α-cristobalite SiO2(101) with 4.9 single silanols per nm², band of the O-H stretch of weakly hydrogen-bonded OH bonded to Si (the higher in wavenumber of 2 such; 2 modes per cell) at the reacting site before the step O-SiMe3* + HfCl4 → O-HfCl3* + SiMe3Cl (earlier: SiMe3(NMe2) binds at O-H and loses NMe2 as HNMe2), 1.6 nm² cell; PBEsol (remark: not checked against measurements; rough, from few k-points); per-cell infrared absorption intensity summed over x and y in the surface plane: 880 km/mol